Relaxed structures from a DFT study of Si on Ga's site at the perfect screw dislocation in GaP (F-43m)

They can include metastable forms and reference structures, such as a clean host or a free molecule. Learned potentials proposed many of the starting structures, and made any amorphous part.

The defect in the dipole's cell (Ga287P288Si, charge -1), relaxed in r2SCAN:
576
Lattice="20.4179 -18.8984 1.9269 19.8643 18.8984 -1.9277 0 0 15.4207" pbc="T T T"
Ga 28.949 9.828 -0.933
Ga 13.306 6.635 -0.654
P 13.31 8.992 -0.729
P 26.715 9.071 -0.712
Ga 15.535 9.791 -0.577
Ga 24.451 13.034 -0.571
P 17.798 5.886 -0.486
P 24.484 5.945 -0.543
Ga 20.018 6.696 -0.471
P 20.01 9.056 -0.51
Ga 22.232 9.865 -0.546
P 15.535 12.148 -0.543
P 22.226 12.226 -0.486
Ga 17.752 12.959 -0.454
Ga 17.83 3.529 -0.346
P 17.734 15.317 -0.311
Ga 19.942 16.138 -0.281
Ga 39.142 0.383 0.027
P 19.869 18.493 -0.024
Ga 32.46 0.272 0.06
Ga 5.563 0.461 0.1
P 24.709 -3.513 0.362
Ga 13.576 -2.845 0.367
Ga 26.938 -2.698 0.435
P 5.475 2.808 0.371
Ga 34.592 3.478 0.433
Ga 28.887 0.445 0.504
P 32.388 2.645 0.632
Ga 7.699 3.561 0.607
Ga 11.35 -6.057 0.745
P 11.394 -3.738 0.663
P 7.702 5.931 0.706
P 29.233 -6.65 0.793
Ga 30.101 6.654 0.872
P 9.942 9.045 0.936
Ga 9.934 6.68 1.02
P 30.071 9.024 0.95
P 9.09 -6.708 1.078
Ga 31.455 -5.867 1.139
P 31.432 -3.486 1.197
P 27.821 5.928 1.194
Ga 12.183 9.791 1.156
Ga 25.588 9.883 1.239
P 12.239 2.679 1.29
Si 27.837 3.661 1.272
P 14.442 5.853 1.315
P 25.592 12.249 1.31
Ga 16.666 6.656 1.418
Ga 23.36 6.729 1.391
P 16.661 9.015 1.367
P 23.359 9.089 1.367
Ga 18.882 9.824 1.418
Ga 14.413 12.929 1.376
P 4.557 -3.5 1.522
Ga 33.671 -2.809 1.536
Ga 6.768 -2.663 1.455
P 10.303 -0.553 1.503
P 25.698 2.828 1.516
Ga 14.457 3.493 1.463
P 21.141 5.918 1.465
P 18.876 12.183 1.466
Ga 21.093 12.995 1.465
P 18.954 2.74 1.616
Ga 21.17 3.557 1.599
P 21.064 15.352 1.617
Ga 12.441 0.354 1.843
Ga 25.617 0.399 1.832
P 33.623 -0.463 1.946
P 16.82 -0.437 1.942
P 23.415 -0.361 1.911
Ga 2.194 0.421 1.93
Ga 19.026 0.385 1.887
P 6.687 -0.325 2.006
Ga 35.823 0.356 1.974
P 19.22 -16.158 2.21
Ga 21.434 -15.339 2.221
P 21.346 -3.539 2.195
Ga 16.887 -2.794 2.184
Ga 23.565 -2.719 2.227
P 19.153 -6.712 2.347
Ga 21.377 -5.9 2.347
P 14.672 -3.61 2.313
P 35.74 2.71 2.312
Ga 4.359 3.587 2.311
P 21.416 -12.978 2.353
Ga 16.942 -12.245 2.402
Ga 23.639 -12.17 2.422
P 16.937 -9.881 2.449
P 23.64 -9.806 2.448
Ga 19.162 -9.074 2.397
Ga 14.681 -5.971 2.444
P 14.719 -13.049 2.504
P 25.871 -6.631 2.498
P 28.129 -3.463 2.503
Ga 10.197 -2.802 2.5
Ga 25.866 -8.993 2.573
P 8.825 2.885 2.62
Ga 31.247 3.521 2.626
Ga 12.453 -9.124 2.658
P 12.456 -6.764 2.67
Ga 28.114 -5.84 2.666
P 31.227 5.884 2.752
Ga 8.744 0.565 2.896
Ga 28.952 9.849 2.927
Ga 28.809 0.602 2.976
P 11.081 5.87 3.014
P 32.608 -6.754 3.061
Ga 7.965 -5.864 3.063
P 28.934 2.973 3.121
Ga 11.078 3.5 3.114
P 13.308 9.003 3.126
P 26.712 9.098 3.134
P 7.989 -3.487 3.222
Ga 30.353 -2.769 3.186
Ga 13.312 6.643 3.202
Ga 26.689 6.741 3.166
P 24.471 5.954 3.319
P 20.007 9.049 3.346
Ga 15.535 9.793 3.279
Ga 22.229 9.859 3.311
P 15.534 12.15 3.314
Ga 24.45 13.025 3.279
P 34.828 -3.615 3.436
P 17.791 5.875 3.369
Ga 20.012 6.689 3.386
P 22.226 12.219 3.367
Ga 17.752 12.96 3.403
Ga 3.41 -2.724 3.508
P 15.592 2.702 3.451
P 22.298 2.778 3.538
Ga 17.816 3.514 3.511
Ga 24.513 3.601 3.452
P 17.732 15.318 3.548
Ga 37.034 -2.796 3.562
Ga 19.939 16.14 3.58
P 3.268 -0.378 3.838
P 20.135 -0.407 3.837
P 36.997 -0.439 3.835
P 26.776 -0.318 3.797
Ga 15.63 0.355 3.813
Ga 22.321 0.421 3.81
P 13.383 -0.46 3.916
Ga 5.447 0.428 3.92
Ga 32.59 0.35 3.946
Ga 39.188 0.384 3.87
P 19.865 18.494 3.856
P 22.563 -16.123 4.126
P 18.008 -3.582 4.125
Ga 20.22 -2.763 4.093
Ga 18.092 -15.379 4.173
P 24.698 -3.494 4.218
Ga 13.526 -2.81 4.221
P 5.486 2.798 4.229
P 18.07 -13.016 4.309
Ga 20.292 -12.206 4.29
P 20.285 -9.843 4.327
P 22.503 -6.671 4.3
Ga 18.032 -5.941 4.268
Ga 26.919 -2.668 4.292
P 30.431 -0.526 4.254
Ga 34.588 3.491 4.294
P 24.76 -12.953 4.356
Ga 15.817 -9.107 4.393
Ga 22.511 -9.034 4.359
P 15.812 -6.748 4.357
Ga 24.73 -5.859 4.383
Ga 13.602 -12.261 4.473
Ga 26.985 -12.162 4.523
P 13.593 -9.905 4.54
P 26.987 -9.806 4.524
P 11.28 -3.511 4.499
P 32.361 2.683 4.473
Ga 7.689 3.673 4.502
Ga 11.301 -5.907 4.594
P 7.684 6.002 4.575
Ga 29.226 -9.053 4.74
P 29.234 -6.695 4.651
Ga 30.076 6.684 4.739
P 9.944 9.044 4.795
P 30.081 9.048 4.804
P 9.082 -6.679 4.936
Ga 9.938 6.685 4.875
Ga 31.496 -6.038 4.977
P 31.536 -3.714 5.03
Ga 12.188 9.775 5.03
Ga 27.797 3.635 5.148
P 27.826 5.983 5.054
Ga 25.579 9.886 5.098
P 12.227 2.632 5.177
P 14.434 5.839 5.175
P 16.659 9.01 5.223
P 23.355 9.087 5.225
P 25.578 12.244 5.169
Ga 14.411 12.924 5.237
Ga 6.787 -2.698 5.284
Ga 14.45 3.471 5.331
P 21.135 5.919 5.323
Ga 16.661 6.648 5.276
Ga 23.352 6.728 5.261
Ga 18.883 9.821 5.275
P 18.879 12.182 5.322
Ga 21.099 12.996 5.32
P 4.564 -3.514 5.371
Ga 33.721 -2.845 5.375
P 25.6 2.809 5.383
Ga 8.716 0.525 5.515
P 18.953 2.74 5.468
Ga 21.171 3.56 5.454
P 21.075 15.356 5.471
P 33.768 -0.493 5.749
P 16.814 -0.442 5.741
Ga 19.009 0.384 5.718
Ga 25.632 0.446 5.666
P 6.579 -0.372 5.795
P 23.429 -0.368 5.759
Ga 2.2 0.419 5.822
Ga 35.923 0.352 5.808
Ga 12.353 0.32 5.913
Ga 16.879 -2.796 6.027
P 19.229 -16.159 6.065
Ga 21.439 -15.343 6.075
P 14.667 -3.612 6.138
P 21.338 -3.543 6.056
Ga 23.553 -2.719 6.091
P 21.418 -12.982 6.208
P 19.149 -6.713 6.207
Ga 21.373 -5.903 6.206
P 35.744 2.698 6.158
Ga 4.356 3.585 6.153
Ga 16.942 -12.243 6.261
Ga 23.64 -12.175 6.278
P 16.935 -9.88 6.31
P 23.633 -9.815 6.302
Ga 19.16 -9.075 6.256
P 25.855 -6.662 6.347
Ga 14.683 -5.971 6.286
P 28.087 -3.52 6.328
P 14.717 -13.042 6.369
Ga 25.862 -9.022 6.424
P 8.822 2.764 6.412
Ga 12.457 -9.11 6.484
P 12.454 -6.751 6.468
Ga 28.091 -5.882 6.512
Ga 31.176 3.497 6.522
Ga 10.198 -2.895 6.569
P 30.412 -0.561 6.554
P 31.205 5.87 6.601
Ga 30.343 -2.9 6.841
Ga 28.946 9.843 6.786
Ga 7.946 -5.876 6.932
P 10.291 -0.569 6.909
Ga 11.041 3.503 6.947
P 11.067 5.869 6.868
P 32.612 -6.778 6.95
P 28.938 2.805 6.996
Ga 26.69 6.769 6.999
P 13.309 8.989 6.991
P 26.702 9.116 6.997
P 7.95 -3.513 7.109
Ga 13.307 6.632 7.062
Ga 15.534 9.788 7.136
Ga 24.453 13.032 7.143
P 17.798 5.886 7.228
P 24.477 5.95 7.176
Ga 20.019 6.695 7.247
P 20.011 9.055 7.205
Ga 22.234 9.865 7.17
P 15.533 12.146 7.172
P 22.227 12.226 7.228
P 34.823 -3.62 7.308
P 15.62 2.709 7.315
Ga 24.491 3.589 7.315
Ga 17.751 12.957 7.258
Ga 37.027 -2.8 7.424
Ga 3.423 -2.717 7.36
P 22.276 2.776 7.405
Ga 17.832 3.529 7.368
P 17.733 15.314 7.403
Ga 19.94 16.135 7.432
P 26.666 -0.393 7.624
Ga 32.474 0.29 7.599
P 3.352 -0.368 7.705
P 20.102 -0.405 7.689
P 36.967 -0.449 7.724
Ga 15.792 0.366 7.668
Ga 22.305 0.416 7.651
Ga 39.155 0.38 7.743
P 19.866 18.49 7.696
P 13.641 -0.484 7.756
Ga 5.566 0.46 7.814
Ga 28.785 0.566 7.834
Ga 20.207 -2.761 7.949
P 22.559 -16.122 7.989
Ga 18.092 -15.379 8.026
P 17.992 -3.577 7.98
Ga 20.292 -12.21 8.144
Ga 18.022 -5.938 8.125
P 24.689 -3.521 8.066
Ga 13.579 -2.841 8.079
P 5.476 2.807 8.084
Ga 34.567 3.454 8.141
P 18.071 -13.019 8.164
P 24.76 -12.953 8.215
P 20.283 -9.85 8.182
Ga 22.508 -9.042 8.216
P 15.798 -6.742 8.214
P 22.496 -6.683 8.155
Ga 24.723 -5.878 8.238
Ga 26.917 -2.719 8.155
Ga 13.577 -12.255 8.333
Ga 15.806 -9.105 8.251
P 32.344 2.622 8.302
Ga 7.7 3.56 8.319
Ga 26.98 -12.148 8.408
P 13.573 -9.885 8.395
P 26.984 -9.796 8.393
P 11.396 -3.732 8.375
P 7.702 5.93 8.419
P 29.224 -6.691 8.503
Ga 11.352 -6.051 8.458
Ga 29.227 -9.05 8.598
Ga 30.081 6.681 8.593
Ga 9.934 6.681 8.734
P 9.939 9.044 8.653
P 30.084 9.047 8.663
P 9.091 -6.696 8.79
Ga 31.462 -5.953 8.816
P 31.463 -3.602 8.835
P 27.825 6.004 8.885
Ga 12.178 9.802 8.874
P 12.242 2.682 9.004
Ga 27.836 3.669 8.963
P 14.44 5.859 9.033
Ga 25.589 9.89 8.965
P 25.593 12.254 9.029
Ga 16.666 6.658 9.133
Ga 23.364 6.729 9.112
P 16.659 9.018 9.082
P 23.361 9.091 9.083
Ga 18.881 9.825 9.132
Ga 14.399 12.941 9.082
P 4.558 -3.502 9.235
Ga 33.669 -2.815 9.218
Ga 6.769 -2.663 9.167
P 10.304 -0.551 9.215
P 25.63 2.789 9.219
Ga 14.459 3.497 9.179
P 21.143 5.918 9.183
P 18.872 12.184 9.181
Ga 21.091 12.995 9.178
P 18.952 2.739 9.334
Ga 21.167 3.556 9.321
P 21.061 15.352 9.332
Ga 25.584 0.41 9.528
P 33.527 -0.477 9.577
P 23.396 -0.384 9.61
Ga 35.754 0.334 9.648
Ga 2.192 0.418 9.646
Ga 12.442 0.357 9.556
Ga 19.026 0.385 9.614
P 16.821 -0.435 9.661
P 6.689 -0.324 9.72
P 19.216 -16.162 9.924
Ga 21.43 -15.342 9.935
P 21.337 -3.55 9.906
Ga 16.888 -2.793 9.899
Ga 23.556 -2.731 9.944
P 14.674 -3.606 10.026
P 35.708 2.688 10.022
Ga 4.358 3.588 10.023
P 21.412 -12.982 10.066
Ga 16.93 -12.258 10.113
Ga 23.634 -12.175 10.134
Ga 19.155 -9.082 10.109
P 19.147 -6.72 10.058
Ga 21.37 -5.908 10.06
P 14.703 -13.067 10.212
P 16.93 -9.892 10.16
P 23.632 -9.814 10.159
P 25.859 -6.65 10.205
Ga 14.685 -5.965 10.156
P 28.118 -3.507 10.169
Ga 10.199 -2.799 10.212
Ga 25.858 -9.004 10.283
Ga 28.935 0.544 10.331
P 8.826 2.888 10.332
Ga 12.46 -9.111 10.372
P 12.462 -6.754 10.382
Ga 28.097 -5.859 10.367
Ga 31.21 3.479 10.371
P 31.221 5.857 10.448
Ga 8.745 0.567 10.608
Ga 28.954 9.849 10.639
Ga 30.364 -2.764 10.717
P 11.08 5.876 10.728
P 32.593 -6.743 10.785
Ga 7.967 -5.861 10.778
P 28.968 2.847 10.834
Ga 11.079 3.505 10.828
P 13.3 9.023 10.848
P 7.99 -3.484 10.936
Ga 13.308 6.658 10.918
Ga 26.716 6.729 10.863
P 26.716 9.093 10.861
P 24.49 5.942 11.028
Ga 15.53 9.805 10.991
Ga 22.231 9.86 11.024
P 15.521 12.164 11.025
Ga 24.45 13.023 10.997
P 34.804 -3.604 11.144
Ga 24.518 3.578 11.138
P 17.792 5.876 11.083
Ga 20.014 6.689 11.099
P 20.008 9.05 11.059
P 22.225 12.22 11.08
Ga 17.742 12.968 11.114
Ga 3.408 -2.727 11.222
P 15.595 2.702 11.166
Ga 17.82 3.516 11.228
Ga 37.012 -2.794 11.268
P 22.3 2.771 11.261
P 17.714 15.327 11.259
Ga 19.925 16.142 11.29
P 26.861 -0.307 11.398
P 36.943 -0.439 11.528
Ga 15.631 0.356 11.529
Ga 22.356 0.412 11.53
P 30.313 -0.683 11.637
P 13.383 -0.459 11.63
P 3.267 -0.38 11.552
P 20.157 -0.408 11.557
Ga 32.423 0.245 11.644
Ga 5.446 0.428 11.632
Ga 39.146 0.38 11.572
P 19.845 18.497 11.557
P 22.561 -16.124 11.839
P 18.012 -3.584 11.838
Ga 20.226 -2.764 11.807
Ga 18.065 -15.393 11.883
P 24.726 -3.489 11.916
Ga 13.527 -2.809 11.933
P 5.487 2.8 11.939
P 18.059 -13.027 12.02
Ga 20.283 -12.212 12.001
P 20.282 -9.848 12.038
P 22.506 -6.671 12.009
Ga 18.033 -5.943 11.981
Ga 26.962 -2.639 11.966
Ga 34.547 3.454 12.018
P 24.761 -12.951 12.067
Ga 15.814 -9.114 12.105
Ga 22.509 -9.034 12.071
P 15.812 -6.752 12.068
Ga 24.736 -5.851 12.09
Ga 13.587 -12.277 12.185
Ga 26.985 -12.157 12.235
P 13.592 -9.916 12.249
P 26.989 -9.8 12.235
P 11.281 -3.51 12.211
P 32.331 2.622 12.198
Ga 7.69 3.679 12.213
Ga 11.302 -5.906 12.306
P 7.686 6.009 12.287
P 29.235 -6.675 12.36
Ga 30.085 6.658 12.437
Ga 29.224 -9.032 12.451
P 30.083 9.028 12.511
P 9.942 9.062 12.507
Ga 9.938 6.7 12.586
P 9.084 -6.679 12.651
Ga 31.486 -5.961 12.7
P 31.492 -3.642 12.717
P 27.855 5.903 12.749
Ga 12.177 9.818 12.75
Ga 25.586 9.873 12.815
P 12.227 2.632 12.887
Ga 27.862 3.524 12.873
P 14.434 5.841 12.883
P 16.657 9.015 12.93
P 23.358 9.083 12.935
P 25.58 12.235 12.887
Ga 6.787 -2.698 12.996
Ga 14.448 3.473 13.04
P 21.143 5.916 13.034
Ga 16.66 6.652 12.984
Ga 23.362 6.722 12.955
Ga 18.88 9.826 12.983
P 18.875 12.187 13.029
Ga 14.402 12.944 12.953
Ga 21.095 13 13.029
P 4.564 -3.516 13.085
Ga 33.68 -2.82 13.087
P 25.633 2.789 13.076
Ga 8.716 0.525 13.226
P 18.964 2.74 13.185
Ga 21.185 3.556 13.169
P 21.07 15.36 13.177
Ga 25.764 0.434 13.335
Ga 19.022 0.382 13.43
P 33.686 -0.481 13.484
P 6.58 -0.372 13.506
P 16.823 -0.443 13.453
P 23.521 -0.367 13.468
Ga 35.849 0.333 13.511
Ga 2.186 0.421 13.528
Ga 12.351 0.319 13.624
Ga 16.882 -2.797 13.737
P 19.215 -16.162 13.772
Ga 21.43 -15.345 13.783
P 14.669 -3.615 13.848
P 21.358 -3.539 13.765
Ga 23.582 -2.719 13.791
P 21.417 -12.982 13.917
P 19.153 -6.714 13.918
Ga 21.379 -5.9 13.915
P 35.738 2.691 13.871
Ga 4.356 3.589 13.861
Ga 16.929 -12.256 13.972
Ga 23.64 -12.169 13.988
P 16.932 -9.889 14.021
P 23.639 -9.807 14.012
Ga 19.157 -9.077 13.967
Ga 14.683 -5.975 13.995
P 28.126 -3.455 14.028
P 14.704 -13.067 14.078
Ga 25.87 -9.002 14.132
P 25.872 -6.638 14.056
P 8.821 2.765 14.121
Ga 12.456 -9.12 14.191
P 12.454 -6.758 14.177
Ga 28.108 -5.82 14.214
Ga 10.196 -2.896 14.279
Ga 31.189 3.455 14.265
P 31.207 5.839 14.308
P 30.483 -0.367 14.548
Ga 7.946 -5.879 14.643
Ga 30.368 -2.688 14.552
P 10.289 -0.571 14.619
P 11.067 5.871 14.575
P 32.591 -6.724 14.68
Ga 11.04 3.505 14.655
Ga 26.708 6.712 14.675
P 7.949 -3.515 14.821
P 28.904 2.742 14.894
P 34.803 -3.602 15.023
P 15.619 2.706 15.021
Ga 24.532 3.589 14.994
Ga 37.009 -2.792 15.14
Ga 3.42 -2.715 15.068
P 22.314 2.774 15.121
Ga 22.352 0.413 15.343
P 3.347 -0.366 15.409
P 20.135 -0.401 15.394
P 26.752 -0.372 15.39
P 36.948 -0.438 15.426
Ga 15.79 0.363 15.373
P 13.639 -0.488 15.463
P 22.557 -16.12 15.695
Ga 18.081 -15.383 15.735
P 18 -3.575 15.688
Ga 20.219 -2.757 15.654
Ga 18.024 -5.937 15.834
P 18.07 -13.02 15.873
P 24.763 -12.947 15.924
Ga 20.29 -12.209 15.852
P 20.287 -9.847 15.891
Ga 22.512 -9.037 15.925
P 15.799 -6.744 15.924
P 22.505 -6.677 15.865
Ga 24.733 -5.869 15.945
Ga 13.579 -12.269 16.041
Ga 15.804 -9.109 15.96
Ga 26.983 -12.136 16.117
P 13.57 -9.895 16.104
P 26.991 -9.78 16.102
Ga 29.232 -9.02 16.308
